NbSi2 (niobium disilicide) in No. 180, V_Si–O complex, oxygen with 1 Si in its first coordination shell by DFT (r2SCAN) -> O vibrational energy ħω (lowest of three modes, frozen host lattice) 35 meV, intermediate ħω of the three localized O modes in a rigid host lattice 46 meV, energy of the highest of the three local vibrational modes of O in a frozen host lattice 69 meV
NbB2 in P6/mmm, O trapped at a vacancy of B, O next to 1 B by DFT (r2SCAN) (remark: the real crystal is probably full of vacancies, unlike this ideal one) -> O vibrational energy ħω (lowest of three modes, frozen host lattice) 31 meV, intermediate ħω of the three localized O modes in a rigid host lattice 49 meV, energy of the highest of the three local vibrational modes of O in a frozen host lattice 93 meV